HfZr2Fe intermetallic (space group P4/mmm); PET-OMat-S (machine-learned potential); atomic volume: 19 Å^3/atom
vanadium molybdenum phosphide (VMo3P4) (space group Pmm2), uniaxial strain ∥ [001]: +3%; DFT (PBE); atomic volume: 15 Å^3/atom
magnesium cadmium cobalt oxide (MgCdCo4O6) (space group P3m1), (0001) plane strained biaxially by +2.25%; DFT (PBE); atomic volume: 13 Å^3/atom
Pt6AgIn intermetallic (space group P4/mmm); r2SCAN meta-GGA; atomic volume: 16 Å^3/atom